Simulation summary

At the r2SCAN level, Ca6SiO8 [Fm-3m] shows a formation enthalpy of -3.1 eV/atom.